Computed values

compound	symmetry	case	functional	result
CSi₃	No. 8	-	DFT-PBE	DOS within ~0.4 eV of EF 0.202 states/eV per atom
NbWMo₂Se₈	No. 25	neutral Va_Mo (site 2 of 2), 24-atom cell, chemical potentials of the pure elements	r2SCAN+D3(BJ)	defect formation energy 5.65 eV
LaScO3	R-3c	-	BLYP	average electron effective mass 1.18 m₀
ordered Ga₀.₅In₀.₅Sb	No. 156	(112̄0)-oriented surface, t_film = 9.1 Å	HSEsol	conduction band minimum below the vacuum level 3.76 eV
ordered Ga₁.₅Al₀.₅O₃	No. 146	Ge_Al, 1-in-4 replacement	MACE-MPA-0 (machine-learned potential)	substitutional energy 3.95 eV
InGa₂As₃	No. 156	neutral Ga_As (site 3 of 6), 36-atom cell, chemical potentials of the pure elements	DFT-PBE	defect formation energy 1.95 eV
LaAgOS	No. 129	(100)-oriented surface, t_film = 4.1 Å	PBE+D3(BJ)	ionization potential (IP) 4.78 eV
PbSnTe₃	No. 160	-	DFT-PBE	a-axis lattice constant 4.345 Å; c-axis lattice parameter 30.73 Å; crystal density 7.028 g/cc; ⟨dNN⟩ 3.052 Å; minimum distance between any two atoms 3.022 Å
ordered PtSi₀.₅Ge₀.₅	No. 26	-	MACE-MPA-0 (machine-learned potential)	Hill-averaged shear modulus GH 52.47 GPa; Young's modulus E in the Hill approximation 142.4 GPa; ω_max(Γ) of the simulation cell 357.6 cm-1; enthalpy of mixing ΔH_mix from the Pnma end members PtSi and PtGe 19.21 meV per atom
HfTi₂N₃	No. 164	-	SCAN	DOS within ~0.2 eV of EF 0.338 states/eV per atom
β-Si3N4	P63/m	Sb substituting for Si, 1 in 18	PET-OMat-S+D3(BJ) (machine-learned potential)	substitutional energy 6.12 eV
ordered Zr₀.₇₅Ti₀.₂₅N	No. 221	-	DFT-PBE	DOS within ~0.4 eV of EF 0.393 states/eV per atom